Simulation summary

* silicon dangling bond back-bonded to three carbon atoms near the interface of SiO₂ with the (112̄0) face of 4H-SiC, 0.8 Å into the 4H-SiC from interface 1, total charge 0, reaction: Si• + H2 → Si-H + H: DFT-r2SCAN (remark: one path at one site in one model; the end is hardly a minimum; the same calculation in HSE06 missed its lab check) final-state energy relative to the isolated neutral dangling bond and gas-phase H₂ 0.71 eV